Calculated properties

1. MgHg2ZnSe4 (magnesium mercury zinc selenide) (I-4, tetragonal), temperature: 300: Boltzmann equation in the hybrid HSE06 HSE06-BTE ⟨κ_l⟩ at 300 K 1.31 W/(m·K), HSE06-BTE phonon thermal conductivity at 300 K, minimised over all directions 1.29 W/(m·K), HSE06 Boltzmann-transport lattice thermal conductivity anisotropy (highest/lowest direction) at 300 K 1.06, mean frequency-normalised phonon linewidth at 300 K from HSE06 Boltzmann transport 4.00 %, relative coherence contribution to the lattice thermal conductivity at 300 K (BTE, HSE06) 7.00 %
2. CaMnB2O5 (P21/c, monoclinic): r²SCAN+U shear modulus G 45 GPa, E-modulus 118 GPa
3. BiIn4Te3 (bismuth indium telluride) (Pm-3m, cubic), spin-orbit: if heavy: Ziman's formula (on r²SCAN's electron-phonon coupling, with PBEsol's spin-orbit correction) r2SCAN phonon-limited temperature coefficient of resistivity α at 300 K with any correction for spin-orbit coupling 0.341 % per K
4. gadolinium aluminate perovskite (Pnma, orthorhombic): DFT-r2SCAN (remark: without scattering by spins) lattice thermal conductivity along the a axis at 300 K from the Boltzmann transport equation with r2SCAN 8.64 W/(m·K), κ_lat,b (300 K, BTE, r2SCAN) 9.99 W/(m·K), lattice thermal conductivity along [001] at 300 K obtained by solving the BTE with r2SCAN force constants 11.08 W/(m·K), isotropic average of the lattice thermal conductivity tensor at 300 K without isotopic disorder (phonon Boltzmann equation, r2SCAN meta-GGA) 9.98 W/(m·K), phonon thermal conductivity κ_ph in the direction where it is highest, from the Boltzmann equation with r2SCAN at 300 K 11.08 W/(m·K)
5. Cu2CdSnTe2Se2 (C2, monoclinic): DFT-HSE06 calculated direct gap E_g^dir 0.69 eV, calculated SOC-corrected band gap 0.55 eV
6. InSn2Br5 (indium tin bromide) (I4/mcm, tetragonal), (310) face: r²SCAN+rVV10 surface formation energy 0.25 J m-2
7. wurtzite MgS (P63mc): DFT-PBEsol shear modulus G 18 GPa, E-modulus 48 GPa
8. La3Sb2S (01-12) (P-3m1, trigonal): r²SCAN+rVV10 workfunction 3.17 eV
9. anti-K2NiF4-type Ba4As2O: DFT-HSE06 calculated band gap 1.26 eV
10. CaSiP2 (I-42d, tetragonal): r²SCAN with independent particles and HSE06's gap polarization anisotropy of the absorption onset 0.03 eV, ion-clamped dielectric constant within the independent-particle approximation (IPA) 8.57, photovoltaic efficiency limit for an absorber thickness of 500 nm 6.2 %, linear absorption coefficient at a wavelength of 589 nm 0.00 per μm
11. cesium nitrate (Pmmn, orthorhombic): strained cells' levels (r²SCAN, without spin-orbit coupling) DP constant for holes 0.9 eV
12. tungsten sulfoselenide (Pnma, orthorhombic): r²SCAN+rVV10 formation energy per atom -0.76 eV atom⁻¹
13. intermetallic PaSc (20-21) (P-6m2, hexagonal): r²SCAN+rVV10 surface formation energy 1.75 J m-2
14. Ba2CaRh (C2/m): r²SCAN+rVV10 net magnetic moment μ 0.00 Bohr magnetons per atom
15. MgZr3N (magnesium zirconium nitride) (Pm-3m, cubic), (111) face: DFT-r2SCAN surface formation energy 1.90 J m-2
16. germanium monotelluride (Pnma, orthorhombic): HSE06 with spin-orbit coupling calculated band gap 0.57 eV; vs experimental value: GeTe (amorphous): optical gap 0.7 eV (298 K, Tauc gap)